monoclinic yttrium(III) selenide (Y₂Se₃) (P2₁/m) by PET-OMAD-S (machine-learned potential) => volume per atom 28.2 Å^3/atom